DFT results

K2O in C2/m by r2SCAN => formation energy -0.96 eV atom⁻¹; vs observed: K2O (cubic, Fm-3m): formation enthalpy = -363 kJ/mol
Gd6WO12 in R-3 by r2SCAN => calculated Eg 3.26 eV
NbFe2 in Fd-3m, double counting: fixed, bands: pbesol, kelvin: 600 by PBEsol+DMFT at 600 K with a fixed double counting, paramagnetic => band gap of the paramagnetic state from DMFT 0.0 eV, m*/m_DFT from DMFT 1.98, Sommerfeld constant per formula unit calculated within DMFT 26.0 mJ/(mol K²), largest long-lived local moment of the paramagnet along a single axis from dynamical mean-field theory 0.80 μB, largest equal-time local moment along one axis in DMFT 1.99 μB
HfTaN3 in Pcca by r2SCAN => formation energy -1.59 eV atom⁻¹